Computed values

Within HSE06, Zn2PBr (space group I-42d, No. 122) is found to have a calculated direct gap Eg^dir of 2.89 eV. Within r2SCAN, ordered ZnTe0.5Se0.5 (space group R3m, No. 160) is found to have a net magnetization of 0.0 μB/atom. Within r2SCAN+U, NaCa3Fe3AlSi8O24 (space group P1, No. 1) is found to have a bulk modulus of 122 GPa. VPt8 (space group I4/mmm, No. 139) (compare: elements) was studied in PBEsol, where its Eg (PBEsol) equals 0.00 eV. CsVN2 (space group Fd-3m, No. 227) was studied in AFQMC on cohesion (with the RPA's size correction), where its AFQMC cohesive energy equals 4.66 eV atom⁻¹ and its fraction of the cohesive energy due to electron correlation equals 78 %. Within rev-vdW-DF2, Bi2GeS4 (space group R-3m) is found to have an atomic volume of 24 Å³ per atom. Within AFQMC on cohesion (with the RPA's size correction), PbGa2Br4 (space group Cmmm, No. 65) is found to have an AFQMC cohesive energy of 2.86 eV atom⁻¹ and a fraction of the cohesive energy due to electron correlation of 44.2 %. Within r2SCAN, Ba6ZrS8 (space group Fm-3m, No. 225) is found to have a calculated band gap of 2.6 eV. O3-NaCoO2 (space group R-3m) (no spin) was studied in r2SCAN+U, where its bulk modulus equals 159 GPa. Within r2SCAN, MnCoAl2 (001) (space group P4/mmm, No. 123) is found to have a surface energy σ of 1.9 J m-2. Within r2SCAN+DMFT at 600 K, VSi2O6 (space group C2/c, No. 15) is found to have a proportion of states on the magnetic ions at the poorer edge of the DMFT band gap, defined as 0 if the gap is absent or set by a broad band of 82 %. Within r2SCAN, Ag2SiS3 (space group P2_1/c, No. 14) is found to have a bulk modulus of 42 GPa. RaSi7P10 (space group P1, No. 1) was studied in r2SCAN, where its net magnetization equals 0.0 μB/atom. Sr3AsP2 (space group P-62m, No. 189) was studied in r2SCAN, where its atomic volume equals 29 Å³ per atom. FeNi5P (space group P4/mmm) was studied in r2SCAN, where its net magnetization equals 0.0 μB/atom. Ba3GaO5 (101) (space group I4/mcm, No. 140) was studied in r2SCAN, where its VBM depth below vacuum equals 4.8 eV. Within r2SCAN, the (0001) surface of BaZnO2 (space group P3121) is found to have a surface energy σ of 0.9 J m-2. LiCaP (space group Pnma, No. 62) was studied in r2SCAN, where its net magnetization equals 0.0 μB/atom. Within r2SCAN+rVV10, KHS3 (space group P21) is found to have a ΔEf of -0.5 eV atom⁻¹. Sm2Zr2O7 (space group Fd-3m) was studied in HSE06, where its density equals 6.64 g/cm3 and its formation energy with respect to competing phases equals -2 meV per atom. Measurements on Sm2Zr2O7 (Fd-3m) find a density of 6490 kg/m³. LiSc4O5 (100) (space group I4/m, No. 87) was studied in r2SCAN, where its work function equals 3.3 eV. magnesium hydroxyfluoride (space group Pnma, No. 62) was studied in AFQMC on cohesion (with the RPA's size correction), where its AFQMC cohesive energy equals 4.54 eV atom⁻¹ and its fraction of the cohesive energy due to electron correlation equals 27 %. CsNaSe (space group P4/nmm, No. 129) was studied in r2SCAN+rVV10, where its density equals 3.96 g/cm3, its formation energy with respect to competing phases equals -53 meV per atom and its cohesive energy (E_coh) equals 2.88 eV atom⁻¹. La3Ni2Ge2 (space group Immm, No. 71) was studied in r2SCAN, where its ΔEf equals -0.7 eV atom⁻¹.